With PBEsol (partly with r²SCAN force constants) + T-matrix and Boltzmann transport, we obtain for a F_O center in wurtzite ZnO (defect charge +1, concentration 1e20 cm⁻³, carrier-phonon scattering not included) (remark: the same calculation in r2SCAN missed its lab check on dopants that give free carriers; the longest shear waves are probably too slow) a mean phonon-defect scattering rate at 0.5 THz (mass perturbation only) of 2.6e-05 ns⁻¹ and a mean phonon-defect scattering rate at 1 THz (mass perturbation only) of 0.00037 ns⁻¹.
With r²SCAN + T-matrix and Boltzmann transport, we obtain for a Sb_Ga center in wurtzite GaN (defect charge +2, concentration 1e20 cm⁻³, carrier-phonon scattering not included) (remark: this method missed its lab check on dopants that give free carriers) a mean phonon-defect scattering rate at 1 THz (mass perturbation only) of 0.027 ns⁻¹, a mean phonon-defect scattering rate at 1.5 THz (mass perturbation only) of 0.15 ns⁻¹, a mean phonon-defect scattering rate at 2 THz (mass perturbation only) of 0.58 ns⁻¹, a mean phonon-defect scattering rate at 3 THz (mass perturbation only) of 5.7 ns⁻¹, a mean phonon-defect scattering rate at 4 THz (mass perturbation only) of 45 ns⁻¹ and a mean phonon-defect scattering rate at 6 THz (mass perturbation only) of 22 ns⁻¹.
Calculations on a Ga_Si center in 4H-SiC (4H polytype, Si(h) site, q = -1, no phonon-carrier scattering, defect concentration 1×10²⁰ cm⁻³) with HSE06 (partly with r²SCAN force constants) + T-matrix and Boltzmann transport (remark: the same calculation in r2SCAN missed its lab check on dopants that give free carriers; from a small supercell, whose images affect the defect strongly) yield a mean phonon-defect scattering rate at 2 THz (mass perturbation only) of 0.18 ns⁻¹, a mean phonon-defect scattering rate at 3 THz (mass perturbation only) of 1.1 ns⁻¹, a mean phonon-defect scattering rate at 4 THz (mass perturbation only) of 4.8 ns⁻¹, a mean phonon-defect scattering rate at 6 THz (mass perturbation only) of 82 ns⁻¹, a mean phonon-defect scattering rate at 8 THz (mass perturbation only) of 120 ns⁻¹ and a mean phonon-defect scattering rate at 12 THz (mass perturbation only) of 55 ns⁻¹.
With r²SCAN + T-matrix and Boltzmann transport, we obtain for F on O's site in monoclinic ZrO2 (space group P21/c) (threefold O site, charge +1, no free-carrier scattering, 1e20 defects/cm³) (remark: this method missed its lab check on dopants that give free carriers; the host's anharmonic force constants fit less well than usual) a mean phonon-defect scattering rate at 1.5 THz (mass perturbation only) of 0.00069 ns⁻¹, a mean phonon-defect scattering rate at 2 THz (mass perturbation only) of 0.0024 ns⁻¹, a mean phonon-defect scattering rate at 3 THz (mass perturbation only) of 0.024 ns⁻¹, a mean phonon-defect scattering rate at 4 THz (mass perturbation only) of 0.33 ns⁻¹, a mean phonon-defect scattering rate at 6 THz (mass perturbation only) of 1.7 ns⁻¹ and a mean phonon-defect scattering rate at 8 THz (mass perturbation only) of 3.6 ns⁻¹.
With PBEsol (partly with r²SCAN force constants) + T-matrix and Boltzmann transport, we obtain for Ge on C's site in C (space group Fd-3m) (neutral, 1e20 defects/cm³) (remark: the same calculation in r2SCAN missed its lab check) a mean phonon-defect scattering rate at 4 THz (mass perturbation only) of 1.6 ns⁻¹, a mean phonon-defect scattering rate at 6 THz (mass perturbation only) of 15 ns⁻¹, a mean phonon-defect scattering rate at 8 THz (mass perturbation only) of 150 ns⁻¹, a mean phonon-defect scattering rate at 12 THz (mass perturbation only) of 200 ns⁻¹, a mean phonon-defect scattering rate at 16 THz (mass perturbation only) of 71 ns⁻¹ and a mean phonon-defect scattering rate at 24 THz (mass perturbation only) of 78 ns⁻¹.
Calculations on a Ge_Be center in wurtzite BeO (defect charge +2, concentration 1e20 cm⁻³, carrier-phonon scattering not included) with PBEsol (partly with r²SCAN force constants) + T-matrix and Boltzmann transport (remark: the same calculation in r2SCAN missed its lab check on dopants that give free carriers) yield a mean phonon-defect scattering rate at 3 THz (mass perturbation only) of 4.8 ns⁻¹, a mean phonon-defect scattering rate at 4 THz (mass perturbation only) of 30 ns⁻¹, a mean phonon-defect scattering rate at 6 THz (mass perturbation only) of 350 ns⁻¹, a mean phonon-defect scattering rate at 8 THz (mass perturbation only) of 87 ns⁻¹, a mean phonon-defect scattering rate at 12 THz (mass perturbation only) of 56 ns⁻¹ and a mean phonon-defect scattering rate at 16 THz (mass perturbation only) of 74 ns⁻¹.
Calculations on a La_Ga center in zincblende GaAs (space group F4̄3m) (charge state 0, optimized geometry with off-center La, 1E20 defects/cc) with HSE06 (partly with r²SCAN force constants) + T-matrix and Boltzmann transport (remark: the same calculation in r2SCAN missed its lab check; from a small supercell, whose images affect the defect strongly; rough, as an atom is too loosely held to be harmonic) yield a mean phonon-defect scattering rate at 0.5 THz (mass perturbation only) of 0.011 ns⁻¹, a mean phonon-defect scattering rate at 1 THz (mass perturbation only) of 0.25 ns⁻¹, a mean phonon-defect scattering rate at 1.5 THz (mass perturbation only) of 3.0 ns⁻¹, a mean phonon-defect scattering rate at 2 THz (mass perturbation only) of 30 ns⁻¹, a mean phonon-defect scattering rate at 3 THz (mass perturbation only) of 15 ns⁻¹ and a mean phonon-defect scattering rate at 4 THz (mass perturbation only) of 3.5 ns⁻¹.
With r²SCAN + T-matrix and Boltzmann transport, we obtain for Ta on Ga's site in β-Ga2O3 (space group C2/m) (octahedral Ga site, charge +2, no free-carrier scattering, 1e20 defects/cm³) (remark: this method missed its lab check on dopants that give free carriers; the longest shear waves are probably too slow) a mean phonon-defect scattering rate at 1 THz (mass perturbation only) of 0.24 ns⁻¹.
With r²SCAN + T-matrix and Boltzmann transport, we obtain for As on Sb's site in AlSb (space group F-43m) (neutral, 1e20 defects/cm³) (remark: this method missed its lab check) a mean phonon-defect scattering rate at 0.5 THz (mass perturbation only) of 0.0098 ns⁻¹, a mean phonon-defect scattering rate at 1 THz (mass perturbation only) of 0.18 ns⁻¹, a mean phonon-defect scattering rate at 1.5 THz (mass perturbation only) of 1.4 ns⁻¹, a mean phonon-defect scattering rate at 2 THz (mass perturbation only) of 7.4 ns⁻¹ and a mean phonon-defect scattering rate at 3 THz (mass perturbation only) of 32 ns⁻¹.
Calculations on a Ca_Sn center in rutile SnO₂ (defect charge -2, concentration 1e20 cm⁻³, carrier-phonon scattering not included) with HSE06 (partly with r²SCAN force constants) + T-matrix and Boltzmann transport (remark: the same calculation in r2SCAN missed its lab check on dopants that give free carriers) yield a mean phonon-defect scattering rate at 1.5 THz (mass perturbation only) of 0.32 ns⁻¹, a mean phonon-defect scattering rate at 2 THz (mass perturbation only) of 1.0 ns⁻¹, a mean phonon-defect scattering rate at 3 THz (mass perturbation only) of 6.0 ns⁻¹, a mean phonon-defect scattering rate at 4 THz (mass perturbation only) of 24 ns⁻¹, a mean phonon-defect scattering rate at 6 THz (mass perturbation only) of 53 ns⁻¹ and a mean phonon-defect scattering rate at 8 THz (mass perturbation only) of 33 ns⁻¹.
Calculations on an Y_Ge center in rutile GeO₂ (defect charge -1, concentration 1e20 cm⁻³, carrier-phonon scattering not included) with PBEsol (partly with r²SCAN force constants) + T-matrix and Boltzmann transport (remark: the same calculation in r2SCAN missed its lab check on dopants that give free carriers; rough, as an atom is too loosely held to be harmonic) yield a mean phonon-defect scattering rate at 1.5 THz (mass perturbation only) of 0.010 ns⁻¹, a mean phonon-defect scattering rate at 2 THz (mass perturbation only) of 0.035 ns⁻¹, a mean phonon-defect scattering rate at 3 THz (mass perturbation only) of 0.25 ns⁻¹, a mean phonon-defect scattering rate at 4 THz (mass perturbation only) of 1.7 ns⁻¹, a mean phonon-defect scattering rate at 6 THz (mass perturbation only) of 4.7 ns⁻¹ and a mean phonon-defect scattering rate at 8 THz (mass perturbation only) of 2.6 ns⁻¹.
With PBEsol (partly with r²SCAN force constants) + T-matrix and Boltzmann transport, we obtain for a N_O center in MgO (space group Fm3̄m) (defect charge -1, concentration 1e20 cm⁻³, carrier-phonon scattering not included) (remark: the same calculation in r2SCAN missed its lab check on dopants that give free carriers) a mean phonon-defect scattering rate at 2 THz (mass perturbation only) of 0.00060 ns⁻¹, a mean phonon-defect scattering rate at 3 THz (mass perturbation only) of 0.0029 ns⁻¹, a mean phonon-defect scattering rate at 4 THz (mass perturbation only) of 0.0087 ns⁻¹, a mean phonon-defect scattering rate at 6 THz (mass perturbation only) of 0.037 ns⁻¹, a mean phonon-defect scattering rate at 8 THz (mass perturbation only) of 0.057 ns⁻¹ and a mean phonon-defect scattering rate at 12 THz (mass perturbation only) of 3.9 ns⁻¹.